DFT results

LDA run on (110) Ni2 Ti13 surface (P-1), 8.3 Å slab (remark: doubtful: it includes the strain energy of another functional's geometry) finished: surface energy = 2.30 J/m2
WC run on As8 Cd1 Hg1 Zn2 (C222) (remark: doubtful: it includes the strain energy of another functional's geometry) finished: formation energy = -0.01 eV/atom
HSE run on MoO2Cl2 (molybdenum dichloride dioxide), F substituting for O (site 2 of 2) in a sheet, 1-in-8 replacement finished: calculated widest gap near the Fermi level = 1.609 eV, calculated gap between filled and empty levels = 1.609 eV, net spin moment of the cell = 1 μB
r²SCAN+rVV10 run on CaZnO2 (Pnma), Bi substituting for Ca, 1 in 8 finished: calculated widest gap near the Fermi level = 2.636 eV, calculated gap between filled and empty levels = 0.000 eV
r²SCAN+rVV10 run on Co3CuAl4 (P4/mmm), (110) surface, 10.0 Å film finished: work function = 4.95 eV
HSE03 run on S5 Se5 Sn4 Ti1 (Cm), two-dimensional crystal, 2-layer stack finished: calculated band gap = 0.77 eV
r²SCAN run on Ti8Al4C3N (P2/m), neutral N interstitial, 32-atom cell finished: density of states within about 0.4 eV of the Fermi level = 0.372 states/eV per atom
r²SCAN+rVV10 run on MgCoF5 (C2/c) (remark: not the ground state) finished: calculated widest gap near the Fermi level = 1.283 eV, calculated gap between filled and empty levels = 1.283 eV
PBEsol+DMFT run on CsMnCl3 (R3m), In substituting for Mn (site 2 of 3), 1 in 6 finished: largest lasting moment of a d shell in the paramagnet = 4.848 μB, largest instantaneous moment of a d shell = 4.863 μB
HSE run on (110) Al2 Ge4 Sr3 surface (C2/m), 7.9 Å slab finished: calculated smallest direct gap = 0.374 eV
r²SCAN run on Hf4 In1 N2 Zn1 (P-6m2), neutral Zn antisite on the In site, 32-atom supercell finished: mean outward shift of the defect site's first shell of neighbours = -0.019 Å, largest shift of a host atom = 0.050 Å
WC run on La6AgIn5, (010) film, about 8 Å thick ({110} on the underlying cubic axes), with Al for the outermost In finished: work function = 2.88 eV
SevenNet-0+D3(BJ) (machine-learned potential) run on Cl8 F1 H3 La4 (Imm2) (remark: doubtful: it relaxed to a cell whose proportions differ from the given one's by over 8%) finished: formation energy = -2.30 eV/atom
GGA-PBEsol run on (110) Cr2 W3 surface (P4/mmm), 6.4 Å slab finished: work function = 4.93 eV
r²SCAN run on RbK2Bi (P-6m2), (11-20) surface, 12.4 Å film finished: electron affinity = 2.28 eV
optB88-vdW run on Zr5Si3N (P63/mcm), Hf substituting for Zr (8-fold site), 1 in 20 finished: density of states within about 0.4 eV of the Fermi level = 0.445 states/eV per atom
PET-OMat-S (machine-learned potential) run on Mo1 Sn5 (I4/mcm) finished: shear modulus (Hill average) = 37.61 GPa, Young's modulus (Hill average) = 96.48 GPa, elastic constant C11 = 134.4 GPa, elastic constant C12 = 34.17 GPa, elastic constant C13 = 46.93 GPa, elastic constant C33 = 142.9 GPa
GGA-PBEsol run on (001) Ca1 Cs2 F4 surface (I4/mmm), 14.7 Å slab finished: ionization energy = 6.06 eV
TM run on Ca1 In2 Ni2 (C2/m) finished: density of states within about 0.2 eV of the Fermi level = 0.642 states/eV per atom
GGA-PBEsol run on Al5 Ir1 Rh4 (P4/mmm), neutral H interstitial, 40-atom cell, chemical potentials of the pure elements finished: formation energy = 1.23 eV
GGA-PBEsol run on Fe1 Mo3 V4 (P4/mmm) finished: density of states within about 0.4 eV of the Fermi level = 0.798 states/eV per atom, spin polarisation near the Fermi level = 13.62 %, largest spin moment on one atom = 1.086 μB
r²SCAN+rVV10 run on (010) Ni3 W4 surface (Cm), 6.6 Å slab (remark: doubtful: the cell's symmetry or starting geometry may have kept it from a lower structure) finished: density of states within about 0.2 eV of the Fermi level = 1.090 states/eV per atom
PET-OMat-S (machine-learned potential) run on Bi1 La5 Rh2 (Fmmm), neutral Rh antisite on the Bi site, 32-atom cell, chemical potentials of the pure elements finished: formation energy = 0.82 eV
PET-MAD-S 1.6 (machine-learned potential) run on BaSi2 (barium disilicide) (P4332), Rb substituting for Ba, 1-in-8 replacement finished: substitution energy = 1.36 eV
r²SCAN run on Ni3In (P63/mmc) finished: density of states within about 0.4 eV of the Fermi level = 0.823 states/eV per atom, spin polarisation near the Fermi level = -46.01 %, largest spin moment on one atom = 0.324 μB
r²SCAN run on Au7AgIn6Sn2 (Pmm2) finished: lattice constant a = 3.756 Å, lattice constant b = 8.563 Å, lattice constant c = 10.60 Å
r²SCAN run on CoCN2 (P63/mmc), neutral C vacancy, 32-atom cell finished: mean outward shift of the defect site's first shell of neighbours = 0.212 Å, largest shift of a host atom = 0.212 Å
GGA-PBEsol run on F6 Mg1 Zn2 (P-31m) finished: elastic Debye temperature = 454.2 K
r²SCAN+SOC run on (11-20) La1 Mg8 Sb6 surface (R-3), 8.1 Å slab finished: density of states within about 0.2 eV of the Fermi level = 0.305 states/eV per atom
GGA-PBEsol run on (110) Rh1 Sn4 surface (I41/acd), 4.4 Å slab finished: density of states within about 0.2 eV of the Fermi level = 0.482 states/eV per atom
HSEsol run on (010) Ge6 Mo2 W1 surface (Immm), 16.4 Å slab finished: calculated band gap = 0.00 eV
r²SCAN run on ordered In1.5Al0.5O3 (P-6m2), N substituting for O (next to 4 In), 1-in-18 replacement finished: substitution energy = 5.23 eV